First-principles data

With r2SCAN+SOC, we obtain for C1 Hf2 In1 (R3m) a density of electronic states g(E) within roughly 0.2 eV on either side of the Fermi level of 0.221 states/eV per atom and an average Fermi velocity of 6.647 10⁵ m/s.

Calculations on Al1 Ni2 Rh1 (P4/mmm) (fixed Pt2RhAl cell) with DFT (LDA) yield a magnetization M of 0.1 μB per atom.

Calculations on Mg2CdZnO4 (P-4m2) (at 8 GPa) with PET-OMat-S (machine-learned potential) yield a direction-averaged lattice contribution to the thermal conductivity at 300 K of 17.82 W/m-K, a κph(300 K) perpendicular to the c axis of 23.01 W/m-K, a c-axis lattice thermal conductivity at 300 K of 7.442 W/m-K and a mean κ_lat of the monoisotopic crystal at T = 300 K of 18.89 W/m-K.

With DFT-PBEsol, we obtain for Mg1 S2 (Pnnm) (remark: without LO-TO splitting) a highest-frequency Γ mode without LO–TO splitting of 496 1/cm.

With HSE06+D3, we obtain for Se2 Si1 (Ibam) (under an applied pressure of 2 GPa) a computed electronic band gap of 2.4 eV. In experiments on Se2 Si1 (phase not stated) at ambient pressure, the band gap is 2.4 eV.

Calculations on Al5N3P2 (R-3m) with PET-OMAD-S (machine-learned potential) yield a formation energy per atom of -0.7 eV per atom.

With DFT-r2SCAN, we obtain for D022 NbAl3 (-0.8% (110) biaxial strain) an a-axis lattice constant of 3.823 Å, a c-axis length of 8.510 Å, a density ρ of 4.643 g/cm³, a nearest-neighbor distance averaged over all atoms of 2.689 Å, a smallest first-neighbour distance of aluminum of 2.689 Å and a maximum first-shell Al–neighbour separation r_max of 2.860 Å. In experiments on unstrained NbAl3 (D022, I4/mmm), a = 3.844, c = 8.605 Å. In experiments on unstrained NbAl3 (DO22, I4/mmm), the density is 4.5 g/cm³ (approximate).

With DFT-r2SCAN, we obtain for Ca1 Cd1 H1 P1 (P6_3mc) a computed smallest direct gap of 1.956 eV.

With DFT-PBEsol, we obtain for Ba2 F2 Hg1 Te2 (P-4m2) a formation energy per atom of -2.2 eV per atom.

Calculations on InGa2Al3Sb6 (P3m1) with DFT-r2SCAN yield a harmonic mean of the directional hole effective masses of 0.136 m0.

Calculations on Mo1 S4 Zr1 (Pm) with DFT (LDA) yield a density of electronic states g(E) within roughly 0.2 eV on either side of the Fermi level of 0.591 states/eV per atom.

With DFT (LDA), we obtain for Ca1 Mg1 Te2 (R-3m) a Debye temperature derived from elastic moduli of 266.3 K.